Simulation summary

With HSE06, we obtain for the Na<sub>Zn</sub>–Cu<sub>Zn</sub> complex in wurtzite ZnO [P6<sub>3</sub>mc] (charge 0, spin 1, about Cs symmetry, nucleus: Zn with 4 O at 1.96 to 1.97 Å, 3.25 Å from the atom with the most spin, mean of 2 alike) (remark: the isotropic part lacks core polarization) a smallest-magnitude principal value of the ⁶⁷Zn hyperfine tensor of -2.90 MHz, a middle ⁶⁷Zn A-tensor principal value (ordered by magnitude) of -3.86 MHz and a largest-magnitude principal value of the ⁶⁷Zn hyperfine tensor of -4.76 MHz.
With r²SCAN, we obtain for an O atom (bonded to 1 In and 3 Zn; 2.85 Å from the defect) at an O vacancy (charge 0; the missing O was bonded to 1 In, 1 Ga and 2 Zn; nearest metals Zn at 1.6 Å, Zn at 1.6 Å, In at 2.0 Å, Ga at 2.3 Å and Zn at 3.3 Å) in amorphous 2:1:3 indium-gallium-zinc oxide (remark: not checked against measurements; a learned potential made the glass; with the core hole its sign may differ) an initial-state O 1s binding energy relative to the average for oxygen in the defect-free film of -0.03 eV and a ΔE<sub>B</sub>(O 1s, initial state) with respect to the same site in the defect-free cell of 0.13 eV.
With PBEsol on HSE06 geometries, we obtain for the Ta<sub>Hf</sub>–La<sub>Hf</sub> complex in ferroelectric orthorhombic HfO<sub>2</sub> (charge +1, spin 1/2, about C1 symmetry, nucleus: Hf with 7 O at 2.03 to 2.28 Å, 4.0 Å from the atom with the most spin) (remark: a lower, rearranged state exists; the electron may be partly the host's own; the isotropic part lacks core polarization) a Hf-177 isotropic HFCC of 7.34 MHz and a dipolar ¹⁷⁷Hf hyperfine coupling constant T (A∥ = a<sub>iso</sub> + 2T) of 5.19 MHz.
With r²SCAN + Kubo-Greenwood on PBEsol geometries, we obtain for randomly placed Zn atoms on Rh sites in Rh [Fm-3m] (5.8 per 100 lattice sites, atoms at rest, averaged over directions) a residual resistivity ρ<sub>0</sub> of 18.3 μΩ cm and a concentration-normalised residual resistivity of the defects of 3.2 μΩ cm per % of sites.